Computed values

According to RPBE on r²SCAN geometries, Mn(N) in titanium aluminum nitride (Ti2AlN) (P6_3/mmc) (remark: not checked against measurements) has an E_sol(Mn) vs. bulk Mn and N2 of 7.12 eV.

At the optB86b-vdW on r²SCAN geometries level, Zn(C) in vanadium aluminum carbide (P6_3/mmc) (remark: not checked against measurements) shows a solution energy of Zn relative to bulk Zn and diamond of 5.73 eV.

According to r2SCAN meta-GGA, S bound to the Si vacancy in cobalt monosilicide (P2_13) (S with 7 Co and 6 Si neighbors, incl. vacancy formation, μ_S from H2S with H2 released, μ_Si from pure Si) (remark: not checked against measurements) has an E_sol (no ZPE) of 2.55 eV and a solution energy E_sol including zero-point energy of 2.47 eV.

At the PBEsol on r²SCAN geometries level, an Co atom dissolved interstitially in amorphous Hf2Si2O5N2 (q = +3, E_F = E_g/2 above the VBM, average of the lowest-energy sites of all cells) (remark: not checked against measurements; a learned potential made the glass; charge or spin leaves the guest in some cells; this method may prefer other sites) shows a solution energy relative to bulk Co of 3.53 eV and a solution energy relative to a free Co atom of -2.29 eV.

According to optB86b-vdW on r²SCAN geometries, In(C) in zirconium carbide (Fm-3m) (chemical-potential range limited by precipitation of the pure elements or by vacancies forming spontaneously, without other compounds as competing phases) (remark: not checked against measurements) has a defect formation energy of dissolved In, Zr-rich chemical potentials, bulk In reference of 4.39 eV and a defect formation energy of dissolved In, C-rich chemical potentials, bulk In reference of 5.57 eV.

According to PBEsol on r²SCAN geometries, Os(Ti) in titanium diboride (P6/mmm) (chemical-potential range limited by precipitation of the pure elements or by vacancies forming spontaneously, without other compounds as competing phases) (remark: not checked against measurements; may not be converged with the cell's size) has a defect formation energy of dissolved Os, Ti-rich chemical potentials, bulk Os reference of 4.44 eV and a defect formation energy of dissolved Os, B-rich chemical potentials, bulk Os reference of 1.05 eV.

According to PBEsol on r²SCAN geometries, Ta(i) in iridium monosilicide (Pnma) (remark: not checked against measurements; it pushes an atom of Ir off its site) has a solution energy of Ta relative to bulk Ta of 2.39 eV.

At the RPBE on rescaled r²SCAN geometries level, P(i) in tantalum nitride (P-62m) (most stable configuration, P chemical potential from PH3 (reactant) and H2 (product)) (remark: not checked against measurements; the small cell strains the interstitial, raising its energy) shows an E_sol (no ZPE) of 4.64 eV and an impurity solution energy after r2SCAN zero-point correction of 4.51 eV.

At the PBEsol on rescaled r²SCAN geometries level, Br trapped at a vacancy of Ru in RuSi (Pm-3m) (Br next to 8 Si and 4 Ru, including the vacancy's formation, Br taken from HBr with release of H2, removed Ru referred to the pure element) (remark: not checked against measurements) shows an E_sol (no ZPE) of 7.45 eV and an impurity solution energy after r2SCAN zero-point correction of 7.45 eV.

At the r2SCAN meta-GGA level, Mg(i) in dinickel silicide (Pnma) (remark: not checked against measurements; the whole cell distorts, so it may depend on the cell's size; it pushes an atom of Ni off its site) shows a solution energy of Mg relative to bulk Mg of 3.87 eV.

At the RPBE on rescaled r²SCAN geometries level, Ar bound to the Ti vacancy in titanium disilicide (Fddd) (Ar with 4 Ti and 10 Si neighbours, one Si moved onto an Ti site, vacancy formation included, Ar from Ar gas, removed Ti referenced to the pure element) (remark: not checked against measurements) shows an E_sol (no ZPE) of 9.62 eV and an impurity solution energy after r2SCAN zero-point correction of 9.66 eV.

At the RPBE on r²SCAN geometries level, Pd(C) in tungsten carbide (P-6m2) (chemical-potential range limited by precipitation of the pure elements or by vacancies forming spontaneously, without other compounds as competing phases) (remark: not checked against measurements) shows a defect formation energy of dissolved Pd, W-rich chemical potentials, bulk Pd reference of 7.36 eV and a defect formation energy of dissolved Pd, C-rich chemical potentials, bulk Pd reference of 7.77 eV.

According to PBEsol on r²SCAN geometries, Y(Nb) in niobium trialuminide (I4/mmm) (chemical-potential range limited by precipitation of the pure elements or by vacancies forming spontaneously, without other compounds as competing phases) (remark: not checked against measurements) has a defect formation energy of dissolved Y, Nb-rich chemical potentials, bulk Y reference of 1.12 eV and a defect formation energy of dissolved Y, Al-rich chemical potentials, bulk Y reference of -0.58 eV.

According to PBEsol on r²SCAN geometries, Fe(Al) in platinum dialuminide (Fm-3m) (chemical-potential range limited by precipitation of the pure elements or by vacancies forming spontaneously, without other compounds as competing phases) (remark: not checked against measurements) has a defect formation energy of dissolved Fe, Pt-rich chemical potentials, bulk Fe reference of 0.59 eV and a defect formation energy of dissolved Fe, Al-rich chemical potentials, bulk Fe reference of 1.89 eV.

At the optB86b-vdW on r²SCAN geometries level, Be(Al) in Mo3Al intermetallic (Pm-3n) (remark: not checked against measurements) shows a solution energy of Be relative to bulk Be and bulk Al of 0.84 eV.

According to optB86b-vdW on r²SCAN geometries, Mo on V's site in VN (P-6m2) (rich limits set by the pure elements or spontaneous vacancies, ignoring other compounds) (remark: not checked against measurements) has a defect formation energy of dissolved Mo, V-rich chemical potentials, bulk Mo reference of 1.19 eV and a defect formation energy of dissolved Mo, N-rich chemical potentials, bulk Mo reference of -1.54 eV.